Simulation summary

We ran PBEsol + Landauer transport on Mn at the (11-23)[1-100] symmetric tilt boundary in hexagonal close-packed Ru (replacing Ru, 1.21 solute atoms per nm²) (remark: the same calculation in r2SCAN missed its lab check on pure metals' clean boundaries; what a magnetic solute adds depends strongly on the functional; may not be converged) and found that its Δγ_GB (specific resistance change from the clean GB) is 0.001 fΩ m², its ASR (area-specific resistance) is 0.649 fΩ m², its mean electron reflection probability is 52.9 % and its Landauer conductance per unit area is 0.8151 ×10¹⁵ S/m². We ran PBEsol + Landauer transport on N at a symmetric tilt GB (Σ11, GB plane (332), rotation axis [1-10]) in Mo (bcc) (interstitial, 4.3 solute atoms/nm²) (remark: the same calculation in r2SCAN missed its lab check on pure metals' clean boundaries; may not be converged) and found that its Δγ_GB (specific resistance change from the clean GB) is 0.114 fΩ m², its ASR (area-specific resistance) is 1.00 fΩ m², its mean electron reflection probability is 55.5 % and its Landauer conductance per unit area is 0.5548 ×10¹⁵ S/m². We ran LAK + Landauer transport on N at the Σ11 (113)[1-10] symmetric tilt grain boundary in fcc Cu (interstitial, 3.14 solute atoms/nm²) (remark: the same calculation in r2SCAN missed its lab check on pure metals' clean boundaries; may not be converged) and found that its Δγ_GB (specific resistance change from the clean GB) is 0.384 fΩ m², its ASR (area-specific resistance) is 0.451 fΩ m², its mean electron reflection probability is 33.8 % and its Landauer conductance per unit area is 0.7491 ×10¹⁵ S/m². When interstitial F at the Σ5 (310)[001] symmetric tilt grain boundary in CsCl-type RuAl (1.18 solute atoms per nm²) is calculated with r2SCAN + Landauer transport (remark: this method missed its lab check on pure metals' clean boundaries; may not be converged), the Δγ_GB (specific resistance change from the clean GB) is 0.030 fΩ m², the ASR (area-specific resistance) is 2.42 fΩ m², the mean electron reflection probability is 76.0 % and the Landauer conductance per unit area is 0.3138 ×10¹⁵ S/m².